DFT results

Q: What does DFT (PBEsol) give for Fe10Ga5Sn [Immm] (remark: doubtful: the cell and its end members may not have kept one structure)?
A: The enthalpy of mixing ΔH_mix from the Cmmm end members Fe5Ga3 and Fe5Sn3 is 22.31 meV atom⁻¹.